* bare Mo(110), MoCl5 adsorbed on a full inhibitor layer of diethyl sulfide (bound by Et2S → C2H5S* + C2H5*; 2.6 per nm²), less one molecule per cell,, 1.54 nm² cell: transition-state theory on optB88-vdW//r2SCAN+rVV10 (remark: not checked against measurements; the reference layer relaxed to a lower form; with estimated vibrations) k_B T² d ln k_des/dT for molecular desorption at 400 °C 6.03 eV, log10 of the molecular desorption rate constant in s⁻¹ at 250 °C -40.1, log10 of the molecular desorption rate constant in s⁻¹ at 400 °C -27.1, log10 of the molecular desorption rate constant in s⁻¹ at 550 °C -18.9
* InGaZnO₄ (amorphous, low density, 5.53 g/cm³), Ga atom (neighbours O at 1.83, 1.91 and 1.95 Å; H at 1.54 Å; nearest metal Ga at 2.68 Å; 1.54 Å from the defect) at interstitial H (charge -1; as H on metal; nearest metals Ga at 1.5 Å, Ga at 2.5 Å, Ga at 2.6 Å, Zn at 3.2 Å and Ga at 3.4 Å): DFT (r2SCAN) (remark: not checked against measurements; a learned potential made the glass; usually not the lowest form at this charge; includes a lasting rearrangement of the glass; without the cell's charged background, about 0.2 eV higher per unit of positive charge; with the core hole its sign may differ) initial-state chemical shift of the Ga 1s binding energy from its mean in the defect-free film 0.35 eV, Ga 1s BE shift (initial state only, same atom, defective minus pristine) -0.19 eV
* non-crystalline SiC hydrogenated to 42 at.% H (cell formula Si₄₀C₄₄H₆₀), one CH4 molecule, at the limiting aperture of a single model cell, centered 1.52 Å from the closest atom of the undeformed glass, with a nearest contact of 1.77 Å from diffusant H to network H: r2SCAN+rVV10 (remark: the glass is a bond-switching model; a lower path may be missing) hop distance over the barrier 4.2 Å, largest net atomic displacement in the glass network on barrier crossing 2.3 Å, single-jump E_a from the less stable side (coarser settings) 0.39 eV, energy barrier for that single jump from its lower-energy side at coarser settings 1.59 eV
* CHCHCCHCHC* on Ru(101̄1): r2SCAN+rVV10//rev-vdW-DF2 (remark: the same calculation in rev-vdW-DF2 missed its lab check) formation energy (reference species: CH₄(g), H₂(g)) 4.72 eV
* Si-I, complex of a Ge substitutional and a H interstitial, charge 0, spin 1/2, about C3v symmetry, nucleus: Si with 4 Si at 2.34 to 2.36 Å, 5.66 Å from the atom with the most spin, mean of 3 alike: r2SCAN on HSE06 geometries (remark: this charge is never the stable one; probably depends on the cell's size) N↑ − N↓ in the atom's Voronoi cell 0.014 electrons
* TiF4 adsorbed on hydroxylated α-Al2O3(0001), with 15.3 bridging OH per nm², coverage 0.73 per nm², intact: r2SCAN+rVV10 deformation energy of the substrate 0.87 eV, adsorbate deformation energy 2.08 eV, interaction energy between the distorted adsorbate and distorted surface -4.21 eV, nonlocal dispersion contribution to the adsorption energy -0.29 eV, ΔZPE_ads 0.03 eV, highest harmonic wavenumber of the adsorbate 745 cm^-1
* N in place of one Si atom 3.1 Å below the Si-terminated PtSi(011) surface, axes b < a < c, N relaxes off the site: BEEF-vdW on rescaled rev-vdW-DF2 geometries (remark: the same calculation in rev-vdW-DF2 missed its lab check on pure metals; a host atom moved far off its site; metastable, as the impurity lies lower away from the site) substitutional incorporation energy (N source: gaseous NH₃ minus 3/2 H₂, Si sink: crystalline Si) 3.16 eV
* clean Cu(100), ordered monolayer of the thiol C18H38S (R-SH → RS* + ½ H2, R = octadecyl): rev-vdW-DF2 (remark: this kind of calculation missed its lab check; without the metal adatoms that real thiolates bind) packing density with the lowest energy per molecule among 3.94, 4.51 and 5.26 3.94 molecules/nm²
* polar Pca2_1 Hf₀.₅Zr₀.₅O₂(001) slab between the O faces of two IrO₂(100) electrodes shorted together, 8 cation planes thick, ordered alloy, rutile IrO2 strained to fit the film, abrupt single-domain model, polarization counted from cubic fluorite, at the interface that the polarization points toward: r2SCAN+rVV10 (remark: not checked against measurements; the film became distorted at an interface; the film reconstructed here) areal density of contacts between zirconium in the film and iridium in the electrode 7.6 per nm², shortest distance from a film zirconium atom to an electrode iridium atom 2.95 Å, mean contact distance between the film's zirconium and the electrode's iridium atoms 3.26 Å
* bare Al(111), Ti atom (bonded to 4 Cl, and to 4 Al of the surface) of intact adsorbed TiCl4, coverage 0.91 per nm²: r2SCAN ΔSCF on r2SCAN+rVV10 geometries (remark: not checked against measurements; less sure for a transition metal in a compound) XPS chemical shift of Ti 2p3/2 vs. Ti bonded to 4 Cl in TiCl₄(g) (adsorbate-free surface work function added) -6.07 eV, titanium 2p3/2 chemical shift (initial-state part, relative to titanium bonded to 4 Cl in TiCl₄ vapour, after adding the work function of the surface without adsorbates) -2.29 eV, core-hole screening part of ΔE_B(Ti 2p3/2) relative to Ti coordinated by 4 Cl in TiCl₄(g), with the adsorbate-free work function Φ added -3.78 eV
* CH₃-terminated amorphous SiO₂ (4.1 Si-CH₃ nm⁻²), C atom (in C6H10; bonded to 3 H and C; one of 2 alike) of reacted 3-hexyne (turned into C7H13 (with CH3 from the slab, on Si)), adsorbate coverage of 0.69 per nm²: r2SCAN ΔSCF on r2SCAN+rVV10 geometries (remark: not checked against measurements; one small patch, and a learned potential made the glass; other products may be lower) core-level C 1s binding-energy shift (relative to C bonded to 3 H and C in gaseous hexyne) -1.24 eV, initial-state part of the C 1s shift (relative to C bonded to 3 H and C in gaseous hexyne) -0.36 eV, final-state (screening) part of the C 1s shift (relative to C bonded to 3 H and C in gaseous hexyne) -0.88 eV
* the gas-phase dissociative ionization e⁻ + SiCl2(OH2) → SiCl2⁺ + H2O + 2 e⁻: B2GP-PLYP-D3(BJ)//ωB97X-D3(BJ) (remark: not checked against measurements) thermochemical threshold E_th(0 K) 9.92 eV